First-principles data

We ran DFT-r2SCAN on CaIrCoSi2 (I-4m2) and found that its resistivity times mean free path, ρλ (along c) is 12.96 10⁻¹⁶ Ω m².
When TaAu3Al2 (P4/mmm) is calculated with DFT-r2SCAN, the resistivity times mean free path, ρλ (along c) is 14.06 10⁻¹⁶ Ω m².
We ran DFT-r2SCAN on ordered LaAgSb0.5P0.5 (P-6m2) and found that its resistivity times mean free path, ρλ (along c) is 21.72 10⁻¹⁶ Ω m².
When AuB (P4/nmm) (on the lattice of IrB) is calculated with DFT-r2SCAN, the resistivity times mean free path, ρλ (along c) is 6.172 10⁻¹⁶ Ω m².
When BaZnGa (P4/nmm) is calculated with DFT-r2SCAN, the resistivity times mean free path, ρλ (along c) is 217.4 10⁻¹⁶ Ω m², the Poisson's ratio (Hill average) is 0.233, the longitudinal speed of sound in a polycrystal is 2.918 km/s, the transverse speed of sound in a polycrystal is 1.722 km/s and the elastic Debye temperature is 188.3 K.
When CaZn2GeSi (I-4m2) is calculated with DFT-r2SCAN, the resistivity times mean free path, ρλ (along c) is 137.6 10⁻¹⁶ Ω m².
When SrIrCoSi2 (I-4m2) is calculated with DFT-r2SCAN, the resistivity times mean free path, ρλ (along c) is 15.90 10⁻¹⁶ Ω m².
We ran DFT-r2SCAN on Ca3MgAg2 (P4/mmm) and found that its resistivity times mean free path, ρλ (along c) is 12.15 10⁻¹⁶ Ω m².
We ran DFT-r2SCAN on AlNiP (I4/mmm) and found that its resistivity times mean free path, ρλ (along c) is 13.94 10⁻¹⁶ Ω m².
When La2RuLi3 (R-3m) is calculated with DFT-r2SCAN, the resistivity times mean free path, ρλ (along c) is 18.24 10⁻¹⁶ Ω m².
We ran DFT-r2SCAN on cobalt distannide (I4/mcm) and found that its resistivity times mean free path, ρλ (along c) is 19.86 10⁻¹⁶ Ω m².
When Mg2IrCu3 (R-3m) is calculated with DFT-r2SCAN, the resistivity times mean free path, ρλ (along c) is 13.91 10⁻¹⁶ Ω m².